DFT results

When polar orthorhombic HfO2 (space group 29) with cation-site B at 6.25% and compensating O vacancies on 1.56% of the O sublattice (fully relaxed, single Hf30B2O63 SQS) is calculated with DFT-LDA, the one third of the trace of the static dielectric tensor at fixed strain is 20.6, the static dielectric constant along the long a axis at fixed strain is 18.3, the constant-strain static dielectric constant, b-axis component is 21.8 and the εc at fixed strain (static, polar axis) is 21.6. When the reaction CH3C(N)NC(CH2)CH2O* → CH3C(N)NC(CH2)CH2* + O* on Cu(111) is calculated with r2SCAN+rVV10//rev-vdW-DF2 (remark: not checked against measurements), the surface reaction energy ΔE, each adsorbate in its own cell is 0.17 eV. When a Si atom (bonded to 4 Si at 2.35 to 2.36 Å; 7.2 Å into the Si from the Si/SiO2 interface at the channel's lower face) in a stack of HfO2/SiO2 on Si(001) (model 2) is calculated with PBEsol ΔSCF on HSE06 geometries (remark: atoms' shifts narrowly missed their lab check; one small model of the interface; the frozen core made Si's shifts 12% too large in test molecules), the Si 2p CLS vs. mean BE inside the Si is -0.01 eV, the initial-state contribution to the Si 2p core-level shift relative to the mean line inside the Si is -0.01 eV and the final-state contribution to the Si 2p core-level shift relative to the mean line inside the silicon is 0.00 eV. We ran transition-state theory with Eckart tunneling on PW6B95-D3(BJ)//ωB97X-D3(BJ) on the gas-phase abstraction MoH2Cp2 + CH3 → MoHCp2 + CH4 (remark: not checked against measurements) and found that its log₁₀ of the second-order rate constant (cm³ molecule⁻¹ s⁻¹) in the infinite-pressure limit at 100 °C is -12.6, its log₁₀ of the second-order rate constant (cm³ molecule⁻¹ s⁻¹) in the infinite-pressure limit at 200 °C is -12.4, its log₁₀ of the second-order rate constant (cm³ molecule⁻¹ s⁻¹) in the infinite-pressure limit at 300 °C is -12.3 and its log₁₀ of the second-order rate constant (cm³ molecule⁻¹ s⁻¹) in the infinite-pressure limit at 400 °C is -12.3. When BHF2 adsorbed on Ru(0001) is calculated with optB88-vdW//rev-vdW-DF2 (remark: the same calculation in rev-vdW-DF2 missed its lab check), the energy of adsorption (negative = exothermic) is -0.91 eV and the formation energy (gas-phase references: HF, BH3, H2) is -3.91 eV. When polar orthorhombic (Pca21) Hf0.5Zr0.5O2 with Ga on 6.25% of the cation sites and compensating vacancies on 1.56% of the O sites ((001) film at -3% biaxial strain, one quasi-random Hf15Zr15Ga2O63 cell, single domain, axis 1 the long one and 3 along the polarization as counted from fluorite) is calculated with r2SCAN+rVV10 (remark: not checked against measurements; functionals disagree widely), the d33,f along the film normal is -0.06 pm/V. When gaseous InH(OH)2 (name: hydridodihydroxoindium) is calculated with binary-encounter-Bethe (BEB) theory on Hartree-Fock orbitals with an ωB97M-V threshold (remark: not checked against measurements), the kiz (Maxwellian, Te = 2 eV) is 1e-16 m³/s, the kiz (Maxwellian, Te = 3 eV) is 1e-15 m³/s, the kiz (Maxwellian, Te = 5 eV) is 7.7e-15 m³/s and the kiz (Maxwellian, Te = 10 eV) is 4.5e-14 m³/s. When the reaction Hf(CH3)2* + F* + Al(CH3)3(g) → Hf(CH3)3* + AlF(CH3)2(g) at a top Hf atom (originally bonded to 5 F and 1 O) on amorphous HfO2 with 6.7 F per nm² (1.19 nm² cell) is calculated with r2SCAN+rVV10 (remark: not checked against measurements; a state may be metastable; one patch of a glass that a learned potential made; the surface is metastable, as it has a lower form), the ligand-uptake reaction energy is 0.61 eV. We ran B3LYP-D4/C-PCM on the fourth transition state in the aqueous cleavage of the Si-O bond of SiF3-OGe(OH)3 (a cluster model of SiGe's oxide) by H3PO4 (3 further explicit waters, etchant at 1 mol/L, associative path; at this point: H transfer) and found that its Si-O bond distance (bond to the leaving group) is 1.929 Å and its magnitude of the unstable-mode frequency is 483 cm-1. We ran r²SCAN on the anion-centered coherent twin boundary (CTB) on (111) in PbS (#225) (repeat distance 31 Å) (remark: not checked against measurements) and found that its calculated band gap of the unfaulted crystal is 0.694 eV. We ran GGA-PBEsol on Ta-site Al in rock salt TaC (remark: not checked against measurements) and found that its elastic dipole P, with Pij = P δij (positive for expansion of the host) is -5.2 eV. We ran LAK on r2SCAN geometries on an O atom (bonded to 1 In and 2 Ga; 3.18 Å from the defect) at an O vacancy holding one H (charge +1; as H on metal; the missing O was bonded to 4 In; nearest metals In at 2.1 Å, In at 2.2 Å, In at 2.3 Å, Ga at 3.3 Å and In at 3.6 Å) in a-InGaO (In:Ga = 1:2) (remark: such values missed their lab check; a learned potential made the glass) and found that its ¹⁷O QCC (C_Q) is 4.65 MHz. When the gas-phase reaction Hf(CH3O)3Cp + cyclo[OSiH2OSiH2] → Hf(OSiH2OSiH2OCH3)(CH3O)2Cp (second reactant: a molecular model of a siloxane ring of two Si; surface modeled: silica) is calculated with transition-state theory with Eckart tunneling on ωB97M-V//ωB97X-D3(BJ) (remark: not checked against measurements; in ωB97M-V at 300 °C it's limited by collisions, so only an upper bound; overstated, as the saddle lies below the reactants), the log₁₀ of the second-order rate constant (cm³ molecule⁻¹ s⁻¹) in the infinite-pressure limit at 100 °C is -9.6, the log₁₀ of the second-order rate constant (cm³ molecule⁻¹ s⁻¹) in the infinite-pressure limit at 200 °C is -9.5, the log₁₀ of the second-order rate constant (cm³ molecule⁻¹ s⁻¹) in the infinite-pressure limit at 300 °C is -9.5 and the log₁₀ of the second-order rate constant (cm³ molecule⁻¹ s⁻¹) in the infinite-pressure limit at 400 °C is -9.5. We ran CCSD(T)//ωB97X-D3(BJ) on the gas-phase dissociative electron attachment e⁻ + GeCl2I2 → GeCl2I⁻ + I (remark: not checked against measurements) and found that its 0 K thermochemical limit for the reaction is -1.39 eV. When the reactant complex of the gas-phase reaction MoOF4 + Si(OH)(CH3)(OSiH3)2 → Mo(OSi(CH3)(OSiH3)2)(OH)F4 (singlet; second reactant: a molecular model of a silanol beside a methyl; surface modeled: a low-k organosilicate) is calculated with ωB97X-D3(BJ), the S − S(separated reactants) at 298 K and 1 bar is -178.7 J/(mol K) and the sum of Hirshfeld charges on the atoms of the first reactant is -0.10 e. When P on Al's site in ScAl7N8 (Cm) (an ordered alloy, on the 2a site with 4 N neighbours at a mean 1.91 Å, in the growth that favours it most, with chemical potentials relative to the elements of -0.12 eV for P and -2.17 eV for Al) is calculated with r2SCAN with HSE06 band edges (remark: the host itself is unstable; the chemical potentials are unsure; an unsure finite-size correction; not checked against measurements), the formation energy E_f of the defect with charge -3 for a Fermi level at the top of the valence band is 17.38 eV and the formation energy E_f of the defect with charge -4 for a Fermi level at the top of the valence band is 22.53 eV. We ran r2SCAN+rVV10 on GaN (wurtzite), Mg content 8.33% and Hf content 8.33% of cation sites (fully relaxed, single Ga40Mg4Hf4N48 SQS) (remark: not checked against measurements) and found that its open-circuit LA velocity along c, vL^D is 7.32 km/s. When an Al atom (in CH3AlCl; bonded to C and Cl, and to 2 O of the surface) of the adsorbed product of the step O-H* + AlMe2Cl → O-AlMeCl* + CH4 on α-cristobalite SiO2(101) with 4.9 single silanols per nm² (coverage 0.61 per nm²) is calculated with r2SCAN ΔSCF on r2SCAN+rVV10 geometries (remark: its lab check passed, but had no case like this; its calibration, in a metal, may not carry over; the product may have lower forms), the Al 2p3/2 core ionization energy (relative to the vacuum level of the surface with no adsorbate, calibrated using one experimental peak) is 80.03 eV. When L21 Pd2ScAl is calculated with r2SCAN with spin–orbit coupling (remark: not checked against measurements; the lattice has imaginary phonons at 295 K in one or more functionals), the total Fermi surface area, summed over both spins is 31.2 Å⁻², the mean Fermi velocity vF is 6.92 ×10⁵ m/s and the electronic density of states at the Fermi energy, N(EF) is 0.461 states/(eV atom). We ran r2SCAN+rVV10 on r2SCAN geometries on the recoil ejection of F from the surface of fluorine-modified silicon (100) (starting surface: clean, p(2×2) asymmetric dimers, amount added: 3.4 atoms/nm²) (F recoil perpendicular to and away from the surface, outermost site, 1 F–Si surface bond, cell area 1.18 nm², 0 K) (remark: the same calculation in r2SCAN missed its lab check on differences between elements' cohesive energies) and found that its rigid dissociation energy for loss of neutral F (no atoms relaxed) is 5.78 eV. When the gas-phase dissociative ionization e⁻ + IrOCl4 → IrCl4⁺ + O + 2 e⁻ is calculated with B2GP-PLYP-D3(BJ)//ωB97X-D3(BJ) (remark: not checked against measurements), the 0 K thermochemical limit for the reaction is 12.41 eV. When the C + Rb system (two neutral atoms in free space) (lowest-energy electronic solution found, vs. two non-interacting atoms) is calculated with scalar-relativistic MP2 (remark: not checked against measurements), the pair potential V(r) at r = 0.4 Å is 934.6 eV, the pair potential V(r) at r = 0.45 Å is 677.5 eV, the pair potential V(r) at r = 0.5 Å is 503.8 eV, the pair potential V(r) at r = 0.6 Å is 298.1 eV, the pair potential V(r) at r = 0.7 Å is 186.0 eV and the pair potential V(r) at r = 0.8 Å is 116.6 eV. When the gas-phase reaction GeH3(SiH3) → GeH2 + SiH4 is calculated with ωB97M(2)//PBE0-D3(BJ) (remark: not checked against measurements), the reaction enthalpy ΔHr at T = 298 K is 164.9 kJ/mol. When the gas-phase dissociation Me2NNH2 → NMe2 + NH2 (parent molecule: 1,1-dimethylhydrazine) is calculated with CCSD(T)//ωB97X-D3(BJ) (remark: not checked against measurements), the energy required to break the bond at T = 0 K is 2.58 eV. When monoclinic (P21/c) ZrO2 with Al on 6.25% of the cation sites and Ta on 6.25% of the cation sites (clamped to the polar phase's (001) plane at +2% biaxial strain, in its own lowest orientation, one quasi-random Zr28Al2Ta2O64 cell) is calculated with r2SCAN+rVV10, the average QTAIM atomic charge of Al is 2.60 e, the average QTAIM atomic charge of Zr is 2.68 e, the average QTAIM atomic charge of Ta is 3.04 e and the average QTAIM atomic charge of O is -1.35 e. When a vacancy on the N sublattice in β-Si3N4 (charge -2, spin 1/2, on the N site with 3 Si at a mean 1.74 Å, about Cs symmetry, nucleus: N with 3 Si at 1.71 to 1.81 Å, 3.79 Å from the atom with the most spin, mean of 2 alike) is calculated with HSE, the smallest-magnitude principal value of the ¹⁴N hyperfine tensor is 3.34 MHz, the ¹⁴N A-tensor eigenvalue of intermediate magnitude is 3.43 MHz, the ¹⁴N hyperfine A-tensor eigenvalue with the largest absolute value is 4.74 MHz and the part of the ¹⁴N hyperfine constant a_iso due to core-electron spin polarization is -0.16 MHz. When gaseous Sr(OH)2⁻ (doublet, anion of: dihydroxostrontium) is calculated with ωB97X-D3(BJ), the ZPE is 0.628 eV, the lowest harmonic vibrational wavenumber is 104 cm-1 and the highest vibrational frequency in the harmonic approximation is 3985 cm-1. We ran r2SCAN with semicore states on an O atom (bonded to 4 In at 2.14 to 2.30 Å) in In2O3 in the amorphous phase (pristine, quenched model 3) (remark: such values missed their lab check; a learned potential made the glass) and found that its ¹⁷O QCC (C_Q) is -2.36 MHz. When gaseous Co(OSi(OH)3)(CO)2 is calculated with r2SCAN-D4//ωB97X-D3(BJ), the spin-state splitting (singlet minus triplet) is 7.1 kJ/mol. When the etch step *ReF5 + *F → ReF6(g) (the Re is an adatom, and takes F from the terrace) on Re(0001) with 8.6 F per nm² on its terrace (1.05 nm² cell) is calculated with r2SCAN+rVV10 (remark: not checked against measurements), the E_rxn to the adsorbed product state is 1.46 eV and the ΔEr to the lowest-energy adsorbed product found is 1.36 eV. We ran RPBE//rev-vdW-DF2 on the reaction CH3C(C)CH* → CH3CC* + CH* on Al-terminated γ-TiAl(110) and found that its forward activation barrier from the adsorbed reactant is 0.76 eV. When N atom transfer from adsorbed HCN to the Si-terminated TaSi2(10-12) surface, leaving CH* is calculated with harmonic transition-state theory on RPBE//rev-vdW-DF2 (remark: the surface itself rearranges), the common logarithm of the rate constant of the back reaction in s⁻¹ per site, at 300 °C and unit coverages is -2.6.